At the DFT (PBE) level, BaAuO₂Br in Ama2, #40 (compare: mixture) shows a V_atom (PBE) of 22.83 Å3/atom and a GGA-PBE formation energy E_form of -1.214 eV atom⁻¹.
According to DFT (r2SCAN), KMn₃AsTe₂ in Immm, #71 has a formation enthalpy of -0.72 eV atom⁻¹.
At the DFT (r2SCAN) level, LiMg₃Mn₂Te₆ in P1, #1 shows a ρ of 4.07 g/cc, a decomposition energy (negative if stable) of 64 meV atom⁻¹, a cohesive energy of 3.05 eV atom⁻¹ and an electronic DOS g(EF) of 0.33 per eV per atom.
At the hybrid DFT (HSE06) level, SrSnS₃ in Pnma, #62 shows a computed band-gap energy of 1.58 eV.
According to DFT (r2SCAN), RbCu₃O₂ in C2/c, #15 has a formation enthalpy of -0.77 eV atom⁻¹.
According to DFT (r2SCAN), MgHfFe3Ge in P-3m1 has a ρ of 8.36 g/cc, a decomposition energy (negative if stable) of 76 meV atom⁻¹, a cohesive energy of 4.54 eV atom⁻¹ and an electronic DOS g(EF) of 0.48 per eV per atom.
According to DFT (r2SCAN), SrEuSe4 in P4/nbm has a shear modulus G of 28.1 GPa and an E-modulus of 70 GPa.
At the r2SCAN+rVV10 level, Mg₂SeI₂ in P3̄m1, #164 shows a ρ of 4.49 g/cc, a decomposition energy (negative if stable) of 23 meV atom⁻¹ and a cohesive energy of 3.15 eV atom⁻¹.
According to DFT (PBE), Rh₃Al₄ in P4/mmm, #123 has a ρ of 6.61 g/cc, a decomposition energy (negative if stable) of 55 meV atom⁻¹, a cohesive energy of 5.32 eV atom⁻¹ and an electronic DOS g(EF) of 0.38 per eV per atom.
At the DFT (r2SCAN) level, HgTiO3 in R-3c shows a formation enthalpy of -2.08 eV atom⁻¹.
According to DFT (PBE), FePO4 in Cc has a formation enthalpy of -1.83 eV atom⁻¹. In the lab, FePO4 (heterosite, Pnma) shows a formation enthalpy of -299.6 kcal/mol.
At the r2SCAN+U+rVV10 level, NaHgMnF₆ in P2₁, #4 (remark: the magnetic order is undecided) shows a magnetic moment per atom of 0.44 μ_B/atom.